Y4Se5Te (C2/m, No. 12), neutral Se monovacancy (V_Se) (site 2 of 3), supercell size: 30 atoms | HSEsol | theoretical largest energy gap near the Fermi level 1.186 eV
Ni2Zr3Sc2 (C2/m, No. 12) | r2SCAN+rVV10 | DOS near E_F (about ±0.2 eV) 1.003 states/eV per atom
YbB6 (Pm-3m, No. 221), (110) surface plane, 11.6 Å thick | DFT-PBEsol | surface energy 3.26 J/m²
K3Cs3Te2SSe3 (R3, No. 146) | DFT-r2SCAN | calculated density 3.362 g/cc | mean nearest-neighbor separation 2.960 Å | a-axis lattice constant 9.472 Å | unit cell dimension c 19.83 Å | nearest-neighbor distance averaged over Te atoms 2.597 Å | nearest-neighbor distance averaged over S atoms 2.287 Å
TiCu2MgS4 (I-4, No. 82) | DFT-HSE06 | atomic volume 19.8 Å3/atom
NiBaSi (P4/nmm, No. 129) | DFT-PBEsol | lowest optical phonon frequency at Γ (imaginary shown as negative) 58.30 cm-1
Ti2CoS4 (C2/m, No. 12), (010) surface plane, 5.0 Å thick | DFT-r2SCAN (remark: doubtful) | surface energy 0.76 J/m²
V5Se4 (I4/m, No. 87) | DFT-HSE06 | DOS near E_F (about ±0.2 eV) 0.463 states/eV per atom
Au2Pd9Zr (P4/mmm, No. 123), Cu substituting for Au (Cu_Au), 1 out of 4 | BLYP | DOS near E_F (about ±0.4 eV) 0.843 states/eV per atom
PdNbGe (Pnma, No. 62) | MS1 (remark: doubtful: it includes the strain energy of another functional's geometry) | heat of formation -0.62 eV atom⁻¹
Ni7Pd3 (C2/m, No. 12), (100) surface plane, 6.4 Å thick | DFT-PBEsol | theoretical electronic band gap 0.00 eV
NbTi3Zr2N6 (Pm, No. 6), neutral Zr-on-Ti antisite (Zr_Ti) (site 2 of 3), supercell size: 24 atoms | DFT-HSE06 | DOS near E_F (about ±0.4 eV) 0.302 states/eV per atom
CuAgScY (P4mm, No. 99) | DFT-PBEsol | DOS near E_F (about ±0.4 eV) 0.847 states/eV per atom
V2ZrN (P4/nmm, No. 129) | SG4 | theoretical electronic band gap 0.00 eV
BaO8Cl2 (Fddd, No. 70), neutral Ba monovacancy (V_Ba), supercell size: 44 atoms | DFT-r2SCAN | total magnetic moment per cell 2 Bohr magnetons | largest atomic spin magnetic moment 0.118 Bohr magnetons
Pd6NiCu (P4/mmm), Al substituting for Ni, 1 in 4 | SOGGA11 | DOS near E_F (about ±0.4 eV) 1.332 states/eV per atom | near-E_F spin polarization -15.60 % | total magnetic moment per cell 2.792 Bohr magnetons | largest atomic spin magnetic moment 0.624 Bohr magnetons